Simulation summary

DFT-r2SCAN gives GaScN2 (P2/m) a cell volume per atom of 12 Å^3/atom.
DFT-r2SCAN gives RuMn2O6 (P4_2/mnm) a cell volume per atom of 10 Å^3/atom.
DFT-r2SCAN predicts that NiW3 (Pm-3n) has a cell volume per atom of 15 Å^3/atom.
DFT-r2SCAN predicts that CuPtMn (Pmm2) has a cell volume per atom of 14 Å^3/atom.
DFT-r2SCAN gives GaMo3C2 (P6_3/mmc) (non-spin-polarized) a cell volume per atom of 12 Å^3/atom.
DFT-r2SCAN gives Mo5N4 (Pnma) a cell volume per atom of 11 Å^3/atom.
DFT-r2SCAN predicts that W2BaO7 (I4/mmm) has a cell volume per atom of 13 Å^3/atom.
r2SCAN+D4 gives Zn4GeSb4 (P-43m) a cell volume per atom of 26 Å^3/atom.
r2SCAN+rVV10 predicts that α-Mg3Bi2 (P-3m1) has a cell volume per atom of 28 Å^3/atom.
DFT-r2SCAN gives AlB3C3 (Pnma) a cell volume per atom of 9 Å^3/atom.
DFT-r2SCAN predicts that Ti3N4 (C2/m) has a cell volume per atom of 11 Å^3/atom.
r2SCAN+rVV10 gives WScP2 (P6_3/mmc) a cell volume per atom of 16 Å^3/atom.
r2SCANh gives BaCa2LaMnFeNb2O12 (Cc) a cell volume per atom of 13 Å^3/atom.
r2SCAN+rVV10 gives RhZnLa2Se6 (P1) (non-spin-polarized) a cell volume per atom of 24 Å^3/atom.
DFT-r2SCAN predicts that BaOs2O6 (Fm-3m) has a cell volume per atom of 13 Å^3/atom.
DFT-r2SCAN gives Ta3GaC2 (P63/mmc) a cell volume per atom of 13 Å^3/atom.
r2SCAN+rVV10 predicts that ZrO(SeO3) (P21/c) (no spin) has a cell volume per atom of 15 Å^3/atom.
DFT-r2SCAN predicts that SnCa3O4 (P2_1/c) has a cell volume per atom of 16 Å^3/atom.
r2SCAN+rVV10 gives Cu2PdLa (Pnma) a cell volume per atom of 18 Å^3/atom.
DFT-r2SCAN gives TaSb2 (C2/m) a cell volume per atom of 23 Å^3/atom.
DFT-r2SCAN predicts that V2TiHg6S6 (R-3) has a cell volume per atom of 23 Å^3/atom.
DFT-r2SCAN gives Sn8Ir6Fe4Ta7Ti (P-4m2) a cell volume per atom of 18 Å^3/atom.
DFT-r2SCAN predicts that In2SiO5 (P2_1/c) has a cell volume per atom of 12 Å^3/atom.
DFT-PBEsol gives Be2B6O11 (P-1) a cell volume per atom of 7 Å^3/atom.